At the r²SCAN+U level, Ti2OF5 (P3221) shows an average electron effective mass of 2.60 m₀.
According to r²SCAN, CuMgO2 (I41/amd) has an ab-plane effective electron mass of 1.1 m₀ and an electron effective mass along the c axis of 29 m₀.
At the HSE06 level, TiYCsS₄ (P2₁/m, #11) shows a calculated smallest direct band-gap energy E_g,dir of 3.11 eV and a calculated band gap including spin-orbit coupling of 3.09 eV.
At the r²SCAN level, Ti4NiZn5 (P4/mmm) shows a shear elastic modulus of 62.1 GPa, a modulus of elasticity in tension of 159 GPa, a negative ratio of transverse to axial strain of 0.28, a mass density of 6.56 g/cm³, a bulk modulus (K) of 122 GPa and a universal elastic anisotropy index of 2.2.
According to r²SCAN+U, Cu5Cr2O10 (P-1) has a C24 of -10.7 GPa, a C25 of 10.0 GPa, a C26 of 11.4 GPa, a C34 of -10.1 GPa, a C35 of 28.3 GPa and a C36 of 5.4 GPa.
At the r²SCAN level, IrRh₂Co (Pmmm, #47) shows a mean atoms-in-molecules (AIM) basin volume for Co of 10.3 Å^3, a mean atoms-in-molecules (AIM) basin volume for Rh of 13.8 Å^3 and a mean atoms-in-molecules (AIM) basin volume for Ir of 15.2 Å^3.
According to r²SCAN, 119Sn Mössbauer spectroscopy of ordered Hf₁.₅Zr₀.₅SnC (P3m1, #156) has an average isomer shift relative to CaSnO₃ or SnO₂ of 2.02 mm/s.
According to r²SCAN, Ga₅FeY (P4/mmm, #123) has an electronic DOS at the Fermi energy of 0.25 per eV per atom.
At the r²SCAN level, TaSiAs (P4/nmm) shows an abs. cross section per particle volume (small sphere in water, 400–700 nm) of 6.7 μm²/μm³ and an abs. cross section per particle volume (small sphere in water, 700–1350 nm) of 3.8 μm²/μm³.
At the r²SCAN + SOC level, AlIrNbLi (F4̄3m, #216) shows a spin-orbit-induced spin splitting in the valence band of 66 meV and a CB spin splitting of 0.00 meV.
According to HSE06, Fr3NaMn2Cl8 (P-3m1) has a calculated E_g of 5.29 eV.
According to r²SCAN, Pd₃MnLa₂P₄ (P4̄m2, #115) has a La 5d orbital occupancy per atom of 2.1, a barycentre of the filled part of the La 5d band referenced to the Fermi energy of -3.36 eV, a La 4f orbital occupancy per atom of 0.2, a barycentre of the filled part of the La 4f band referenced to the Fermi energy of -2.17 eV, a Mn 3d orbital occupancy per atom of 5.6 and a barycentre of the filled part of the Mn 3d band referenced to the Fermi energy of -3.18 eV.